We ran HSE06 on the rhombohedral BaCeO3 (11-20) surface in #167 (9.4 Å thick) and found that its calculated E_g is 4.03 eV. Experimentally, bulk BaCeO3 (Pnma) has an optical gap of 3.1 eV (powder, onset of absorption edge, air-annealed, optical transmission).

We ran PBEsol on the point defect H_i^0 in Ru2PtNiAl4 intermetallic in #166 (pure-element reservoirs, 32-atom supercell) and found that its formation energy is 0.70 eV.

We ran HSE06 on the point defect O_B (6-fold site) in ruthenium boride Ru2B3 in #194 (substitution level 1/24) and found that its DOS near E_F (about ±0.4 eV) is 0.241 states/eV per atom.

When a neutral Ni-on-P antisite (5-fold site) in Ca2Ni3P4 in P-4m2 (36-atom cell) is calculated with r2SCAN, the DOS near E_F (about ±0.4 eV) is 0.526 states/eV per atom.

We ran r2SCAN on the (101) surface of RuNi8 in I4/mmm (12.7 Å film) and found that its DOS near E_F (about ±0.2 eV) is 0.923 states/eV per atom, its near-E_F spin polarization is -64.35 % and its maximum local spin moment is 1.720 Bohr magnetons.

We ran r2SCAN+rVV10 on a (11-20)-oriented surface of NiCu5 intermetallic in #164 (6.3 Å thick) and found that its DOS near E_F (about ±0.2 eV) is 0.445 states/eV per atom, its near-E_F spin polarization is -26.88 % and its maximum local spin moment is 0.871 Bohr magnetons.

We ran r2SCAN+D3(BJ) on the hafnium zirconium selenide HfZr3Se8 in #166 and found that its elastic stiffness coefficient c44 is 4.18 GPa, its mixing enthalpy with respect to R-3m ZrSe2 and R-3m HfSe2 is 0.566 meV per atom and its isotropic Poisson ratio (VRH) is 0.278.

When a thin (111)-oriented layer of CoPt3 intermetallic (thickness ≈ 11 Å, Fe substituted for the outermost Co) is calculated with r2SCAN, the DOS near E_F (about ±0.2 eV) is 0.828 states/eV per atom, the near-E_F spin polarization is -21.37 % and the maximum local spin moment is 3.547 Bohr magnetons.

We ran r2SCAN on the calcium rhodium boride CaRh2B2 in #70 and found that its ΔH_f is -0.70 eV/atom.

When MgZrPdZn in F-43m is calculated with PET-OMat-S (machine-learned potential), the G_VRH is 40.97 GPa, the Hill-averaged Young's modulus is 108.5 GPa, the elastic stiffness coefficient c11 is 135.1 GPa, the elastic stiffness coefficient c12 is 86.29 GPa, the elastic stiffness coefficient c44 is 57.96 GPa and the isotropic Poisson ratio (VRH) is 0.324.

We ran LDA on a (001)-oriented surface of Ag2CuIn4 intermetallic in #12 (10.8 Å thick) (remark: doubtful: it includes the strain energy of another functional's geometry) and found that its γ_surf is 0.81 J m-2.

When the molybdenum cobalt nickel germanide Mo4Co3NiGe4 in #6 is calculated with r2SCAN, the ΔH_f is -0.10 eV/atom.

We ran LDA on the point defect Bi_Sn in scandium tin oxide Sc3SnO in #12 (substitution level 1/6) and found that its DOS near E_F (about ±0.4 eV) is 0.869 states/eV per atom.

When Pb4Sn4Se2TeS5 in #6 is calculated with r2SCAN, the calculated E_g is 0.00 eV.

When the point defect Hf_i^0 in Hf2NbAl intermetallic in #63 (pure-element reservoirs, 32-atom supercell) is calculated with SOGGA11 (remark: doubtful: it includes the strain energy of another functional's geometry), the formation energy is 4.87 eV.

When the point defect Sb_Al in B2 FeAl (substitution level 1/16) is calculated with PBEsol+DMFT, the maximum long-time d-shell magnetic moment in the paramagnetic phase is 0.567 Bohr magnetons and the largest equal-time local magnetic moment of any d shell is 1.716 Bohr magnetons.

When the point defect N_i^0 in Sc4ZrCu intermetallic in #123 (24-atom simulation cell) is calculated with BLYP, the DOS near E_F (about ±0.4 eV) is 1.273 states/eV per atom.

When a (10-10)-oriented surface of RhCo intermetallic in #164 (4.5 Å thick) is calculated with PBEsol, the γ_surf is 2.67 J m-2.

When the point defect Ga_Al (next to 11 Al and 1 Ni) in NiAl8 intermetallic in #139 (substitution level 1/24) is calculated with r2SCAN, the substitutional energy is 0.22 eV.

When the point defect Ga_Si in cobalt silicide Co3Si in #140 (substitution level 1/8) is calculated with r2SCAN (remark: doubtful), the substitutional energy is 0.71 eV.

When a (110)-oriented surface of RuPtNi2Al2 intermetallic in #99 (3.9 Å thick) is calculated with LDA (remark: doubtful: it includes the strain energy of another functional's geometry), the γ_surf is 2.39 J m-2.

When Cu substituting for Hf (13-fold site) in Hf3Te2 in I4/mmm (1 in 15) is calculated with HSE06 (remark: doubtful: it includes the strain energy of another functional's geometry), the substitutional energy is 1.56 eV.

When the point defect Ge_O (next to 1 Sn) in K2NiF4-type Ba2SnO4 (substitution level 1/20) is calculated with r2SCAN+rVV10, the calculated maximum bandgap in the neighbourhood of the Fermi energy is 1.134 eV and the calculated energy of the lowest unoccupied state relative to the highest occupied state is 1.134 eV.

When Al4Ni3Ag intermetallic in #115 is calculated with PBEsol, the cell length a is 3.689 Å, the lattice parameter c is 7.748 Å, the mass density is 6.172 g/cm³, the mean nearest-neighbour distance is 2.509 Å and the average bond length from Al to its 12 closest atoms is 2.660 Å.

We ran r2SCAN on the point defect Sb_Mg in chalcopyrite MgSiAs2 (substitution level 1/16) and found that its cell length a is 5.973 Å, its lattice parameter c is 10.56 Å, its mean dopant-site bond length (CN = 4) is 2.796 Å and its lattice volume change on a per-atom basis is 0.726 %.

When the point defect Si_B (site 4 of 5) in In2B5N7 in #8 (substitution level 1/15) is calculated with r2SCAN, the maximum local spin moment is 0.098 Bohr magnetons.

We ran r2SCAN on the point defect Zn_Ru^0 (next to 6 Ru, 6 Ti and 2 Zn) in Ti5Ru6Zn intermetallic in #71 (pure-element reservoirs, 24-atom supercell) and found that its formation energy is 0.86 eV.

When the point defect Sb_Pd^0 (next to 3 Mg, 7 Pd and 2 Sb) in magnesium palladium antimonide MgPd4Sb in #12 (36-atom simulation cell) is calculated with PBEsol, the DOS near E_F (about ±0.4 eV) is 0.389 states/eV per atom.

We ran HSE12 on a (101)-oriented surface of CrNi5 intermetallic in #123 (9.5 Å thick) (remark: doubtful) and found that its near-E_F spin polarization is -2.46 %.

We ran r2SCAN+D3(BJ)-ATM on the point defect C_N in vanadium gallium nitride V3Ga2N in #213 (dopant: C, 25%) and found that its DOS near E_F (about ±0.4 eV) is 0.555 states/eV per atom.

When the Y4N2Te3 (010) surface in #12 (8.1 Å thick) is calculated with r2SCAN, the conduction band minimum below the vacuum level is 2.88 eV.

When a (110)-oriented surface of CoPt2Pd intermetallic in #123 (5.7 Å thick) is calculated with HSE06, the calculated E_g is 0.00 eV.